DFT results

- HfZr2S6 (C2/m): PBE+D3(BJ) bulk modulus B0 40 GPa
- Fe2CoNi (I4/mmm, tetragonal): SevenNet-l3i5 (machine-learned potential) bulk modulus B0 189 GPa
- Sn5Ge3Si2 (R3m, rhombohedral): PET-OMat-S (machine-learned potential) bulk modulus B0 46 GPa
- LaLuY2O6 (Pm, monoclinic): SevenNet-l3i5 (machine-learned potential) bulk modulus B0 128 GPa
- Zr5Al2C3 (R-3m, rhombohedral): PET-OMAD-S (machine-learned potential) bulk modulus B0 124 GPa
- BaSrTiSnO6 (I-4, tetragonal): SevenNet-l3i5+D3(BJ) (machine-learned potential) bulk modulus B0 158 GPa
- IrCo2Ni (P3m1, trigonal): PET-OMat-S (machine-learned potential) bulk modulus B0 218 GPa
- Ga3Al3As3Sb2P (P31m, trigonal): DFT-LDA bulk modulus B0 70 GPa